First-principles data

| Compound | System | Method | Remark | Change in the ferromagnetic slab's spin moment on coating [μB per molecule] |
|---|---|---|---|---|
| adsorbate-free Ni(111) surface | ordered monolayer of the thiol C12H10S (R-SH → RS* + ½ H2, R = biphenyl-4-yl), coverage 4.81 molecules nm⁻², 2 per surface cell | r2SCAN+rVV10 on rev-vdW-DF2 geometries | not checked against measurements; uncertain by about 0.2 μB | -0.4 |